r2SCAN predicts that EuAl2Si2 [P-3m1] has a permittivity at 633 nm (ε1) of 12 and a permittivity at 633 nm (ε2) of 10.
r²SCAN+rVV10 predicts that BaCuSn2Se4 [Cmcm] has a reflectance (450 nm) of 44 %, a reflectance (550 nm) of 38 %, a reflectance (633 nm) of 32 % and a reflectance (650 nm) of 31 %.
r2SCAN predicts that CaGa2S4 [P21/c] has a mean Bader basin volume (Ca) of 14.2 Å³, a mean Bader basin volume (Ga) of 12.2 Å³ and a mean Bader basin volume (S) of 30.2 Å³.
r2SCAN gives cubic Al3Ti an elastic constant (C11) of 208 GPa, an elastic constant (C12) of 70.2 GPa and an elastic constant (C44) of 86.2 GPa.
r²SCAN+rVV10 gives Cl6KP [F-43m] a nearest neighbours (P–Cl) of 2.16 Å and a nearest neighbours (K–Cl) of 3.35 Å.
r2SCAN predicts that NNi2Zr6 [C2/m] has a states at the Fermi level of 0.72 per eV per atom.
r2SCAN gives Ga3SrZn [I4mm] a unscreened plasma energy of free electrons of 5.74 eV, a least unscreened plasma energy over polarisations of 4.18 eV, a lowest plasmon of 12.77 eV, a plasmonic quality −ε1/ε2 at 633 nm of 0.19, a sunlight absorbed by an opaque piece of 38 % and a daylight through a 10 nm film of 21 %.
r²SCAN+rVV10 predicts that Cs3I9Zr2 [P63/mmc] has an energy above hull of 0.0 meV/atom, a cohesive energy of 3.39 eV/atom, a density of 4.84 g/cm³ and a formation energy with spin-orbit coupling of -1.418 eV/atom.